Calculated properties

* NbReS4 (P-6m2), at 2 GPa: rev-vdW-DF2 mean density of states in a window of roughly ±0.2 eV centred on EF 0.770 states/eV per atom
* CaZnTi2O6 (P4/mmm): PBE (remark: doubtful) hole effective mass (harmonic mean over directions) 1.441 m0